Computed values

DFT (r2SCAN) predicts that a single interstitial Cu atom in a-Ni50Zr50 (geometry-optimized from the largest cavities, site average) (remark: a learned potential made the glass) has a Bader charge of Cu (at the easiest hop's saddle) of -0.81 e, a Bader volume of Cu (at the easiest hop's saddle) of 16.3 Å³, a magnetic moment of Cu (at the easiest hop's saddle) of 0.0 μB and a distance from Cu to its nearest atom (at the easiest hop's saddle) of 2.32 Å.

BEEF-vdW on rev-vdW-DF2 geometries predicts that an ordered monolayer of the carboxylic acid C7H6O2 (R-COOH → RCOO* + ½ H2, R = phenyl) on clean Mo(110) (coverage 4.09 molecules nm⁻², 2 per surface cell) (remark: not checked against measurements) has a work function of the uncoated surface of 4.80 eV.

RPBE//rev-vdW-DF2 predicts that the dissociation of Al(CH3CH(CH2)CH3)2(Me-amd)* into Al(CH3CH(CH2)CH3)(Me-amd)* and CH3CH(CH2)CH3* on Al/Sc-terminated Al3Sc(111) (Me-amd: N,N'-dimethylacetamidinate) has an energy of the transition state relative to the gas-phase reactant of 1.48 eV.

HSE06 on r2SCAN geometries predicts that an O atom (bonded to 3 Ga; 2.94 Å from the defect) at an O vacancy (charge 0; the missing O was bonded to 3 Ga; nearest metals Ga at 1.5 Å, Ga at 1.7 Å, Ga at 2.7 Å, Zn at 3.1 Å and Zn at 3.2 Å) in Ga-Zn-O in the amorphous phase (Ga:Zn at. ratio 1:1) (remark: such values missed their lab check; a learned potential made the glass) has a quadrupole coupling C_Q of ¹⁷O of 3.74 MHz.

LDA on r2SCAN+rVV10 geometries predicts that a free-standing (001) slab of polar orthorhombic (Pca21) ZrO2 with 8 cation layers (Ps along c, 1 × (OH⁻ on the + face, H⁺ on the − face) adsorbed per cell of area 27 Å²) (remark: not checked against measurements) has a surface energy (mean of both faces, relative to the crystal and free H2O at 0 K) of 1.26 J/m2, an energy relative to the bulk monoclinic (P21/c) phase and free H2O at 0 K of 303.0 meV per cation and an energy of the crystal that it was cut from relative to the bulk monoclinic (P21/c) phase of 40.1 meV per cation.

BEEF-vdW on rescaled rev-vdW-DF2 geometries predicts that Cl substituting for one Al atom at a depth of 5.5 Å in Al-terminated γ-TiAl(110) (planes indexed using the cell with four atoms) (remark: the same calculation in rev-vdW-DF2 missed its lab check on pure metals) has a substitution energy (Cl taken from gaseous HCl minus ½ H2, Al returned to solid Al) of 2.62 eV.

LAK on r2SCAN geometries gives an O atom (bonded to 4 In; 2.99 Å from the defect) at an O vacancy (charge 0; the missing O was bonded to 3 In; nearest metals In at 1.7 Å, In at 2.0 Å, In at 2.6 Å, In at 3.8 Å and In at 3.8 Å) in amorphous In2O3 (remark: such values missed their lab check; a learned potential made the glass; it may ionize in a larger cell) a quadrupole coupling C_Q of ¹⁷O of -1.67 MHz.

DFT (PBEsol) predicts that wurtzite AlN with Sc on 33.3% of the cation sites ((0001) film at -1% biaxial strain, one quasi-random Al32Sc16N48 cell, uniform polarization reversal through the layered hexagonal structure) (remark: the same calculation in r2SCAN+rVV10 missed its lab check; real films switch at far lower fields) has an intrinsic coercive field from the path's steepest slope (forward) of 23.5 MV/cm and an intrinsic coercive field from the path's steepest slope (backward) of 23.4 MV/cm.

hybrid DFT (HSE06) predicts that nitrogen on a lattice site in Si (charge state -1, N relaxed off-center) (remark: from a small supercell, whose images affect the defect strongly) has an on-site force constant of N (softest direction) of 5.1 eV/Å², an on-site force constant of N (intermediate direction) of 21.2 eV/Å² and an on-site force constant of N (stiffest direction) of 21.2 eV/Å².

r2SCAN+rVV10 predicts that one He atom in bond-switching model of amorphous SiO2 at normal density (remark: this method missed its lab check on average over such films; the glass is a bond-switching model) has a barrier to permeation (highest point of the easiest path through the glass, relative to the free gas, median over 5 cells) of 0.09 eV, a barrier to permeation with zero-point energy (highest point of the easiest path through the glass, relative to the free gas, median over 5 cells) of 0.13 eV, a barrier to diffusion (highest point of the easiest path through the glass, relative to the lowest site, median over 5 cells) of 0.13 eV and a barrier to diffusion with zero-point energy (highest point of the easiest path through the glass, relative to the lowest site, median over 5 cells) of 0.15 eV.

HSE06+D3(BJ)//r2SCAN+rVV10 predicts that a 4-atom Mo cluster on hydroxylated α-Al2O3(0001), with 15.3 bridging OH per nm² (lowest form found, unreacted with the surface) (remark: the same calculation in r2SCAN+rVV10 missed its lab check; rests on an intact structure that is metastable against reacting with the surface) has a binding energy per atom against isolated adatoms (positive if bound) of 1.62 eV.

r2SCAN+rVV10 with HSE06 band edges predicts that interstitial B in 2H-MoS2 (space group P63/mmc) (remark: a lower state may be missing) has a transition level above valence band (+1/-1) of 0.68 eV and a transition level below conduction band (+1/-1) of 0.80 eV.